{"formula": "Li2NaO3", "sg": "R32, #155", "xc": "MACE-MPA-0 (machine-learned potential)", "formation energy from the elements [eV per atom]": -1.28}
{"formula": "SnInNb4Hf4", "sg": "Cmmm, #65", "xc": "PET-OMat-S (machine-learned potential)", "B_0 [GPa]": 122}